Simulation summary

tetragonal Nb$_4$N$_3$ (I4/mmm, #139), Si$_{\mathrm{N}}$, most favorable crystallographically distinct site
functional: optB86b-vdW on r2SCAN geometries
remark: not checked against measurements
heat of solution of silicon (references: bulk Si, N$_2$): 5.43 eV

cubic AuAl$_2$ (Fm$\bar{3}$m, #225), Ir$_{\mathrm{Au}}$
functional: optB86b-vdW on r2SCAN geometries
remark: not checked against measurements
defect formation energy of dissolved Ir, chemical potentials fixed by bulk Ir and bulk Au: -1.10 eV